Computed values

compound  symmetry  case  theory  ionization potential (IP) [eV]
ordered MgSe0.8S0.2  Immm  (105) face  r2SCAN+rVV10  5.7